Simulation summary

We ran HSE06-D3(BJ)//r2SCAN+rVV10 with a ωB97M-V cluster correction on the etch step (*N)2(*NH)Si(OH) + HF(g) + NH3(g) → (*N)2SiF(OH)···*NH2 + NH3(g) (HF adding across the Si-N back bond (to *NH), with NH3 as the proton's relay) on β-Si<sub>3</sub>N<sub>4</sub>(0001) slab capped with 6.0 OH/nm² and 6.0 NH/nm² (cell area 1.50 nm²) (remark: r2SCAN+rVV10 missed its lab check on barriers; a higher saddle may lie on the way; a lower path may exist; the saddle covers only a later part of the step; the surface is metastable, as it has a lower form) and found that its transition-state energy (relative to the separated reactants) is 0.18 eV.

When an ordered monolayer of the carboxylic acid C11H5F17O2 (R-COOH → RCOO* + H*, R = 1H,1H,2H,2H-perfluorodecyl, H* on a surface anion) on bare tetragonal SrTiO3(001), SrO-ended (areal density 2.2 nm⁻², 2-molecule supercell) is calculated with r2SCAN+rVV10 on rev-vdW-DF2 geometries (remark: not checked against measurements), the reaction energy per molecule (from the uncoated surface and the gas, negative if favourable) is -3.27 eV.

When a Si atom (bonded to 3 Si at 2.35 to 2.42 Å; 0.0 Å from the defect's centre; 0.4 Å into the Si from the Si/SiO2 interface at the channel's lower face) at a Si dangling bond (backed by three Si) (charge -1; 0.4 Å into the Si from the Si/SiO2 interface at the channel's lower face) in a stack of Si(001)/SiO<sub>2</sub>/ZrO<sub>2</sub> stack is calculated with r2SCAN ΔSCF on HSE06 geometries (remark: atoms' shifts narrowly missed their lab check; one small model of the interface; the frozen core made Si's shifts 12% too large in test molecules), the core-level Si 2p binding-energy shift (relative to the mean line inside the Si without the defect) is -1.38 eV.

When an O atom (bonded to 2 In and 2 Zn; 3.44 Å from the defect) at interstitial H (charge -1; as H on metal; nearest metals In at 1.7 Å, Ga at 2.5 Å, Ga at 3.1 Å, Ga at 3.1 Å and In at 3.2 Å) in amorphous In-Ga-Zn oxide (In:Ga:Zn = 1:2:1) is calculated with r2SCAN (remark: such values missed their lab check; a learned potential made the glass; usually not the lowest form at this charge), the quadrupole coupling C_Q of ¹⁷O is 1.70 MHz and the field-gradient asymmetry η is 0.49.

When Bi/Pt(100), single adatom at a close-packed step is calculated with RPBE, the energy at the step's foot relative to the terrace is 0.093 eV.

When a single Cu adatom on Al(111) with Pb in a quarter of its top layer is calculated with RPBE (remark: the same calculation in r2SCAN+rVV10 missed its lab check on metal adatoms; the adatom is metastable, as it's lower once it enters or rearranges the surface; the added element's arrangement is assumed), the adsorption energy from the free atom (negative if bound) is -2.575 eV.

When the etch step (*O)Si(OH)3 + H2O(g) + H2O(g) → *OH + H2O(g) + Si(OH)4(g) (H2O breaking the last Si-O back bond, with a second H2O as the proton's relay; once the site has reacted with 1 H2O) on amorphous SiO2 with 4.1 OH per nm² (at a site where one Si atom starts bonded to O at 1.61, O at 1.62, O at 1.63, O at 1.64 Å, 1.45 nm² cell) is calculated with transition-state theory on r2SCAN+rVV10 (remark: this method missed its lab check on barriers; a higher saddle may lie on the way; one patch of a glass that a learned potential made; one site of one small amorphous model; the products lie above the transition state; the surface is metastable, as it has a lower form), the log10 of the rate constant of crossing the barrier in s⁻¹ (from the adsorbed state, 25 °C) is -16.6, the log10 of the rate constant of crossing the barrier in s⁻¹ (from the adsorbed state, 250 °C) is -4.6 and the log10 of the rate constant of crossing the barrier in s⁻¹ (from the adsorbed state, 600 °C) is 1.7.

We ran ωB97M-V//ωB97X-D3(BJ) on the gas-phase protolysis Pt(MeCp)(CH3)3 + PH3 → Pt(MeCp)(CH3)2(PH2) + CH4 and found that its Eckart tunneling factor at the highest transition state (100 °C) is 2.1, its Eckart tunneling factor at the highest transition state (200 °C) is 1.6, its Eckart tunneling factor at the highest transition state (300 °C) is 1.3 and its Eckart tunneling factor at the highest transition state (400 °C) is 1.2.

We ran r2SCAN on the O-S pair (O off-centre on a vacant Ir site and S off-centre on a vacant Ir site) in Ir (space group Fm-3m) (108-site supercell, 5.41 Å apart, on lattice sites 4.72 Å apart, sharing no host neighbours, O beside 3 Ir, S beside 4 Ir) and found that its change in the relaxation volume on pairing is 0.3 Å³, its largest displacement of a host atom is 0.14 Å, its Bader charge of O is -0.80 e, its shortest O-Ir distance is 2.00 Å, its displacement of O off the lattice site is 1.13 Å and its Bader charge of S is -0.18 e.

When a Ga atom (bonded to 4 O at 1.83 to 1.92 Å) in a-InGaZnO (In:Ga:Zn = 2:1:1) (undefected host, quenched structure no. 8) is calculated with r2SCAN with semicore states (remark: such values missed their lab check; a learned potential made the glass), the quadrupole coupling C_Q of ⁷¹Ga is 18.1 MHz.

We ran HSE06 on a Si dangling bond (backed by two Si and one O) with added O near the interface of HfO2/SiO2 on Si(001) (depth 0.6 Å in the Si, upper (001) face against SiO<sub>2</sub>, interface 1) (remark: one site in one model; the site was built around H, so may be tight; a lower structure may be missing; the passivant also bonds to other atoms; the defect moves or rebonds away from this site; not checked against measurements) and found that its binding energy (positive if bound) relative to a free O atom (charge +1 before and after) is 6.71 eV, its binding energy (positive if bound) relative to a free O atom (Fermi level at the VBM of Si) is 6.71 eV and its binding energy (positive if bound) relative to a free O atom (Fermi level at mid-gap of Si) is 6.55 eV.

We ran HSE06 on the Be<sub>Ga</sub> defect in wurtzite gallium mononitride (space group P6<sub>3</sub>mc) (charge 0, spin 1/2, about C3v symmetry, nucleus: Ga with 4 N at 1.95 Å, 2.98 Å from the atom with the most spin) (remark: the isotropic part lacks core polarization) and found that its isotropic ⁶⁹Ga hyperfine coupling a is -5.34 MHz and its axial ⁶⁹Ga hyperfine coupling b (A∥ = a + 2b) is 0.33 MHz.

When the reaction C-C + HBr → C-Br + H-C of one molecule with one C-C bond in hydrogenated amorphous carbon (a-C:H, 36 at.% H, C<sub>96</sub>H<sub>54</sub> cell) (at one 1.58 Å bond picked for a low transition state, with the attacked C bonded to 1 H and 2 C, and the leaving C to 4 C at angles of 91°, 113° and 133° to the bond, with the molecule beside it, before it reacts) is calculated with r2SCAN+rVV10 (remark: the glass is a bond-switching model), the Bader charge of the attacked C is 0.06 e, the Bader charge of the leaving C is -0.02 e, the Bader charge of the molecule's Br is -0.17 e and the Bader charge of the transferred H is 0.17 e.

We ran HSE06 on the Mo<sub>i</sub> defect in rhombohedral perovskite lanthanum aluminium oxide (remark: a lower state may be missing; a charge may not be stable; a further charge may be stable; this method missed its lab check) and found that its lowest stable charge is -2 e.

We ran r2SCAN+rVV10 on a C atom (in C4H13AlNO; bonded to 3 H and C) of the adsorbed product of the step O-AlH2(NEtMe2)* + H2O → O-AlH(OH)(NEtMe2)* + H2 (earlier: AlH3(NEtMe2) binds at O-H and loses H as H2) on α-Al<sub>2</sub>O<sub>3</sub> (0001) (hydroxylated, bridging OH: 15.3 nm⁻²) (θ = 0.73 nm⁻²) (remark: the product may have lower forms) and found that its shortest bond length C-H is 1.09 Å, its longest bond length C-H is 1.10 Å, its bond length C-C is 1.52 Å and its height above the adsorbate-free surface's top heavy atom is 3.0 Å.

We ran HSE06 on r2SCAN geometries on the P recoil in gallium monophosphide (space group F-43m) (one 20.6 eV recoil event along [-0.08 -1 -0.75] in a 144-atom cell at 0 K, 4-fold coordinated by Ga, launched 33° from the vector to a bonded neighbour, initial line of flight passing 0.6 Å from the P atom 3.8 Å ahead) (remark: not checked against measurements) and found that its energy stored in the relaxed damage is 7.38 eV.